With r2SCAN meta-GGA, we obtain for Cd substituting for Al (site 1 of 2) in GaAl3As4 in I-42m (1 in 12) a ΔE_sub of 1.69 eV.
With r2SCAN meta-GGA, we obtain for ruthenium substituting for zirconium (Ru_Zr) in reidite (ZrSiO4) (substituted fraction x = 1/4) a lattice constant a of 4.719 Å, a length of lattice vector c of 10.58 Å, a ⟨dNN⟩ (dopant site, 8-fold coordination) of 2.225 Å and an atomic volume change ΔΩ/Ω0 of -0.442 %.
With DFT-LDA, we obtain for a neutral zinc vacancy defect (Vac_Zn) in Hf2ZnC in R-3m, #166 (supercell of 28 atoms) a D(E) averaged from about 0.4 eV below to about 0.4 eV above EF of 0.436 states/eV per atom.
With DFT (PBEsol), we obtain for the (110) HfTi4C2N3 surface in I4mm, #107 (8.6-Å-thick slab) a D(E) averaged from about 0.2 eV below to about 0.2 eV above EF of 0.312 states/eV per atom.
Calculations on Sb substituting for Pb (6-fold site) in Pb3O4 in P42/mbc (1 in 12) with SevenNet-0 (machine-learned potential) yield a ΔE_sub of -2.31 eV.
With r2SCAN meta-GGA, we obtain for titanium substituting for vanadium (Ti_V) in Cu3Au-type VIr3 (substituted fraction x = 1/8) a D(E) averaged from about 0.4 eV below to about 0.4 eV above EF of 0.547 states/eV per atom.
With r2SCAN meta-GGA, we obtain for the (11-20) Y2SiSe surface in R-3m, #166 (10.1-Å-thick slab) a mean NN distance of 2.839 Å, an extent of the slab's atomic coordinates along the surface normal of 8.498 Å and a shortest interatomic distance of 2.736 Å.
Calculations on ordered ScTe0.25Se0.75 in Pmmm, #47 with HSEsol yield a D(E) averaged from about 0.4 eV below to about 0.4 eV above EF of 0.508 states/eV per atom.
Calculations on BaPb3Ca4Te8 in I4/mmm, #139 with PET-OMat-S (machine-learned potential) yield an E_form of -1.18 eV atom⁻¹.
With HSE06 hybrid DFT, we obtain for selenium substituting for oxygen (Se_O) (site 2 of 4) in CaTe3O8 in C2/c, #15 (substituted fraction x = 1/16) (remark: doubtful: two programs disagree under PBEsol) a calculated widest DOS gap near the Fermi level EF of 2.747 eV and a calculated energy gap between occupied and unoccupied states of 2.747 eV.
Calculations on the (11-20) surface of MgHf2C in R3m (9.8 Å film) with HISS yield an E_vac − EF of 3.36 eV.
With PBEsol+DMFT, we obtain for Zr4CoPd in P4/mcc, #124 a max. long-lived d moment (PM state) of 0.114 μ_B and an instantaneous d-shell moment (maximum over sites) of 1.436 μ_B.
With DFT (PBEsol), we obtain for the (001) Y3Fe4Ga4 surface in I-43m, #217 (3.6-Å-thick slab) a D(E) averaged from about 0.2 eV below to about 0.2 eV above EF of 1.044 states/eV per atom, a spin polarization near the Fermi level of -24.05 % and a maximum local spin moment of 2.152 μ_B.
With LDA+SOC, we obtain for the (110) Cs2NaScH6 surface in Fm-3m, #225 (9.4-Å-thick slab) an electron affinity of 2.75 eV.
With vdW-DF3-opt1, we obtain for the (101) surface of Ti3WCo2 in P4/mmm (11.5 Å film) a calculated band gap Eg of 0.00 eV.
With r2SCAN meta-GGA, we obtain for Zn2GaPN4 in I-4, #82 a C13 of 159.7 GPa, a C33 of 284.2 GPa, a C44 of 155.8 GPa, a Poisson's ratio νH in the Hill approximation of 0.268, a longitudinal sound velocity vl (polycrystalline) of 7.847 km s⁻¹ and an aggregate shear-wave velocity VS of 4.419 km s⁻¹.
Calculations on Ca3Ag2Al9 in C2/m, #12 with optB88-vdW yield a D(E) averaged from about 0.4 eV below to about 0.4 eV above EF of 0.271 states/eV per atom.
Calculations on tantalum substituting for neptunium (Ta_Np) in NpSi2 in C2/c, #15 (substituted fraction x = 1/8) with r2SCAN meta-GGA (remark: doubtful: it includes the strain energy of another functional's geometry) yield a ΔE_sub of 2.75 eV.
Calculations on CrRh in P4/mmm, #123 with MACE-MPA-0 (machine-learned potential) yield an E_form of -0.05 eV atom⁻¹.
Calculations on HfPt8 in I4/mmm, #139 with HISS yield a D(E) averaged from about 0.4 eV below to about 0.4 eV above EF of 0.660 states/eV per atom.
With r2SCAN meta-GGA, we obtain for a neutral tellurium vacancy defect (Vac_Te) (site 1 of 5) in Hg2Zn4SeTe5 in P3m1, #156 (36-atom supercell, elemental reference states) a formation energy of 3.13 eV.
With HSE06 hybrid DFT, we obtain for CaV2O5 in P2_1/m, #11 a lattice constant a of 3.563 Å, a b lattice parameter of 11.31 Å and a length of lattice vector c of 5.008 Å.
With EV93, we obtain for B1 NbC a D(E) averaged from about 0.4 eV below to about 0.4 eV above EF of 0.375 states/eV per atom.
Calculations on the (0001) IrAl3 surface in P6_3/mmc, #194 (15.5-Å-thick slab) with r2SCAN meta-GGA yield a D(E) averaged from about 0.2 eV below to about 0.2 eV above EF of 0.418 states/eV per atom.